gallium arsenide, Mg-Te pair (Mg_Ga–Te_As), charge 0, atom: As with 3 Ga at 2.42 to 2.43 Å and 1 Mg at 2.51 Å, 2.5 Å from the defect / r2SCAN / Bader charge of As (ground state): -0.95 e / change in the Bader charge of As (from the perfect crystal): -0.28 e